{"formula": "InGaAlAs3", "sg": "No. 31", "xc": "DFT (LDA)", "energy per atom referenced to the Cm-ordered phase with 71% unlike pairs [meV atom⁻¹]": -1.416}
{"formula": "Cd3SSeTe", "sg": "No. 8", "case": "Cm chemical order, 57% hetero-pairs", "xc": "DFT-PBE", "energy per atom referenced to the Cm-ordered phase with 71% unlike pairs [meV atom⁻¹]": 3.673}
{"formula": "InGaAlN3", "sg": "No. 9", "xc": "DFT-PBEsol", "energy per atom referenced to the Cm-ordered phase with 71% unlike pairs [meV atom⁻¹]": -0.390}